Calculated properties

## Si(111), with one H on each top Si atom, etch step (*Si)SiF3 + HF(g) → *SiH + SiF4(g) (HF breaking the last Si-Si back bond; once the site has reacted with 2 HF), 1.15 nm² cell
ωB97M-V//r2SCAN+rVV10 with a CCSD(T) cluster correction results
remark: not checked against measurements
adsorption energy E_ads prior to reaction, with negative values for exothermic adsorption: -0.21 eV
energy change of reaction, separated reactants to products after desorption: -1.78 eV
reaction energy from the separated reactants to the adsorbed products, before desorption: -2.07 eV
energy to desorb the gaseous product: 0.29 eV